We ran r2SCAN+rVV10 on one adsorbed S atom on the bare (110) surface of InAs and found that its shortest interatomic distance to As at the equilibrium adsorption site (lowest in energy) is 2.29 Å, its h_ad at the global-minimum site (zero at the clean surface's outermost atom) is 0.82 Å, its Bader charge at the most stable site is -0.75 e and its magnitude of the adatom's Hirshfeld magnetic moment (spin only) at the lowest-energy site is 0.00 μB. When a single Ag adatom on bare GaAs(110) is calculated with r2SCAN+rVV10, the shortest interatomic distance to As at the top of the lowest hopping barrier is 2.67 Å, the Δz from the clean surface's topmost atom, at the saddle point of the hop with the lowest activation energy is 0.33 Å, the Bader charge at the saddle point of the lowest-barrier hop is 0.14 e and the magnitude of the adatom's Hirshfeld spin moment at the transition state of the lowest-barrier hop is 0.12 μB.